At the HSE06 ΔSCF on r²SCAN geometries level, F on O's site next to Ti on Hf's site in monoclinic HfO2 (space group P21/c) (charge +1, on the O site with 3 Hf at 2.04 to 2.14 Å, atom: F with 1 Ti at 2.14 Å, 2 Hf at 2.18 to 2.27 Å and 6 O at 2.48 to 2.76 Å, part of the defect) (remark: such values missed their lab check, which had only other elements) shows a F 1s XPS chemical shift vs. F on the O site (q = +1) of -0.47 eV.

According to HSE06 ΔSCF on r²SCAN+rVV10 geometries, an F atom (bonded to Mo, and to Mg of the surface; one of 4 alike) of intact adsorbed MoF6 on bare MgO (100) substrate (coverage 0.71 per nm²) (remark: not checked against measurements; a bond of the surface opens; less sure, as electrons probably drifted into a level that the hole pulls down) has a chemical shift ΔEb of the fluorine 1s binding energy relative to fluorine bonded to molybdenum in MoF6 vapour of -3.18 eV.

At the r²SCAN ΔSCF on r²SCAN+rVV10 geometries level, an F atom (bonded to C, and to W of the surface; one of 3 alike) of intact adsorbed hexafluorobutadiene on bare W(110) slab (coverage 0.88 per nm²) (remark: not checked against measurements; at best metastable, as a reacted form is lower) shows a ΔEB(F 1s) + Φ(adsorbate-free surface), relative to the average over 3 F bonded to C in gaseous C4F6 of -4.00 eV, an initial-state part of the F 1s shift (relative to F bonded to C in gaseous C4F6, a mean over 3 such atoms, after adding the adsorbate-free surface's work function) of -0.42 eV and a final-state (screening) part of the F 1s shift (relative to F bonded to C in gaseous C4F6, a mean over 3 such atoms, after adding the adsorbate-free surface's work function) of -3.58 eV.

According to r²SCAN ΔSCF on r²SCAN+rVV10 geometries, an F atom (in C4F4; bonded to C; F-C 1.30 Å) of reacted hexafluorobutadiene (split into C4F4 (on O and Zr) and 2 × F (on Zr)) on clean monoclinic ZrO2(-111) surface (coverage 0.75 per nm²) (remark: not checked against measurements; other products may be lower) has a core-level F 1s binding-energy shift relative to F bonded to C in gaseous C4F6, F-C 1.31 Å of -1.46 eV, an initial-state part of the F 1s shift (relative to F bonded to C in gaseous C4F6, F-C 1.31 Å) of 0.15 eV and a final-state (screening) part of the F 1s shift (relative to F bonded to C in gaseous C4F6, F-C 1.31 Å) of -1.61 eV.

According to PBEsol ΔSCF on r²SCAN+rVV10 geometries, an F atom (in F4P; bonded to P; F-P 1.60 Å; one of 2 alike) of reacted PF5 (split into F4HOP (with OH from the slab, with no bond to the surface) and F (on Si)) on SiO2(101) (α-cristobalite, single SiOH: 4.9 nm⁻²) (coverage 0.61 per nm²) (remark: not checked against measurements; other products may be lower) has a core-level F 1s binding-energy shift relative to F bonded to P in gaseous PF5, a mean over 5 such atoms of -2.19 eV.

At the HSE06 ΔSCF on r²SCAN geometries level, Y on Ca's site next to interstitial F in CaF2 (space group Fm-3m) (charge 0, atom: F with 1 Y at 2.37 Å, 8 F at 2.41 to 2.57 Å and 5 Ca at 2.64 to 2.82 Å, part of the defect) (remark: such values missed their lab check, which had only other elements) shows a ΔEB(F 1s) relative to the perfect crystal of -1.42 eV.

At the r²SCAN ΔSCF on r²SCAN+rVV10 geometries level, an F atom (bonded to Hf, and to Co of the surface; one of 2 alike) of intact adsorbed HfF4 on bare Co(0001) slab (coverage 1.19 per nm²) (remark: not checked against measurements) shows a BE(F 1s) + Φ(adsorbate-free surface) − BE(F 1s, F bonded to Hf in HfF4 gas) of -3.50 eV, a F 1s BE shift, initial-state part (adsorbate-free surface WF added, reference: F bonded to Hf in gas-phase HfF4) of -0.45 eV and a F 1s BE shift due to final-state effects, referenced to F bound to Hf in HfF4 vapor (WF of the adsorbate-free surface added to the BE) of -3.05 eV.

At the HSE06 ΔSCF on r²SCAN+rVV10 geometries level, an F atom (bonded to Ge of the surface; F-surface Ge 1.80 Å) of reacted XeF2 (split into Xe (with no bond to the surface) and 2 × F (on Ge)) on Ge(100)-(2×1):H with H–Ge–Ge–H dimers (coverage 0.78 per nm²) (remark: not checked against measurements; other products may be lower) shows a chemical shift ΔEb of the fluorine 1s binding energy relative to fluorine bonded to xenon in XeF2 vapour of -2.74 eV.